Q: What does LAK give for a Bi(Sn) center (site 2 of 2) in ordered Sn₀.₂₅Si₀.₂₅Ge₀.₅ [R3m, #160] (substituted fraction x = 1/8) (remark: doubtful: it includes the strain energy of another functional's geometry)?
A: The substitution energy E_sub is 1.08 eV.

Q: What does DFT (r2SCAN) give for a Mo(Hf) center (next to 6 C) in C1 Hf1 N1 Zr1 [P3m1, #156] (substituted fraction x = 1/8)?
A: The substitution energy E_sub is 1.75 eV.

Task: estimate the TM result for an In(Ga) center in Ga2 Te5 [I4/m, #87] (substituted fraction x = 1/8) (remark: doubtful: it includes the strain energy of another functional's geometry).
Answer: substitution energy E_sub 0.14 eV

Q: What does DFT (r2SCAN) give for a Ca(Ba) center in Ba1 C1 N2 [R-3c, #167] (substituted fraction x = 1/12)?
A: The substitution energy E_sub is -0.04 eV.